Simulation summary

Formula & Space group & System & Method & Remark & Result \\
\hline
HfO2 & Pca21 & Si on Hf's site next to a vacancy of O, charge +1, spin 1/2, on the O site with 4 Hf at a mean 2.18 Å, about C1 symmetry, nucleus: Hf with 7 O at 2.06 to 2.24 Å, 3.77 Å from the atom with the most spin & HSE06 & the electron may be partly the host's own & Voronoi atomic spin population ρ 0.005 electrons; d-orbital spin population in the atom's PAW sphere 0.005 electrons \\
diamond cubic Si & - & Ge_{Si}–Cu_{i}, charge 0, spin 1/2, about C2v symmetry, nucleus: Cu with 9 Si at 2.42 to 2.76 Å and 1 Ge at 2.79 Å, part of the defect and with the most spin & r2SCAN on HSE06 geometries & probably depends on the cell's size & Voronoi atomic spin population ρ 0.105 electrons \\
4H-SiC & - & vanadium substituting for silicon next to a missing carbon atom, 4H polytype, charge 0, spin 1/2, on the hexagonal site of C and the hexagonal site of Si, about Cs symmetry, nucleus: Si with 4 C at 1.87 to 1.90 Å, 3.13 Å from the atom with the most spin, mean of 4 alike & DD-PBE0 on HSE06 geometries & - & Voronoi atomic spin population ρ 0.006 electrons \\